DFT results

Q: What does r²SCAN give for Al2S3 (Cm) (on the lattice of Ga2S3) (remark: doubtful)?
A: The reciprocal of the direction-averaged inverse hole effective mass is 1.193 m_e.

Task: estimate the GGA-PBEsol result for AlAs4Ga6P3 (Imm2).
Answer: reciprocal of the direction-averaged inverse hole effective mass 0.157 m_e

Q: What does r2SCAN+D3(BJ) give for SeS (selenium monosulfide) (P1) (1.5 GPa) (remark: doubtful)?
A: The reciprocal of the direction-averaged inverse hole effective mass is 0.423 m_e.

Q: What does r²SCAN give for Rb2CaSe2O8 (R-3m) (remark: doubtful)?
A: The reciprocal of the direction-averaged inverse hole effective mass is 4.906 m_e.

Task: estimate the GGA-PBEsol result for alpha-alane (aluminum trihydride) (20 GPa).
Answer: reciprocal of the direction-averaged inverse hole effective mass 0.591 m_e

Q: What does rev-vdW-DF2 give for GeMg2O4Pb (Pmm2) (remark: doubtful: the gap is so narrow that the bands may be inverted)?
A: The reciprocal of the direction-averaged inverse hole effective mass is 0.994 m_e.

Task: estimate the revTPSS result for Mg2SiTe4 (I-42m) (remark: doubtful).
Answer: reciprocal of the direction-averaged inverse hole effective mass 0.631 m_e

Task: estimate the GFN1-xTB (tight binding) result for γ-trisilicon tetranitride.
Answer: reciprocal of the direction-averaged inverse hole effective mass 0.898 m_e

Q: What does r²SCAN give for Be3MgSe4 (P-43m) (+3% biaxial (001) strain at constant perpendicular cell length)?
A: The reciprocal of the direction-averaged inverse hole effective mass is 0.507 m_e, the strain energy per atom is 16.25 meV atom⁻¹ and the avg. in-plane stress (+ = tension) is 4.271 GPa.

Q: What does GGA-PBEsol give for GeSe3Tl2 (P-1)?
A: The reciprocal of the direction-averaged inverse hole effective mass is 0.551 m_e.

Task: estimate the rVV10 result for C4H12Br6O4Ta2 (P-1) (0.5 GPa) (remark: doubtful).
Answer: reciprocal of the direction-averaged inverse hole effective mass 3.946 m_e

Q: What does r2SCAN+D4 give for CdLi4N2 (C2/m) (biaxially strained by +2.4% in the (0001) plane)?
A: The reciprocal of the direction-averaged inverse hole effective mass is 1.200 m_e, the median energy of optical transitions is 4.104 eV, the strain energy per atom is 5.546 meV atom⁻¹ and the avg. in-plane stress (+ = tension) is 3.272 GPa.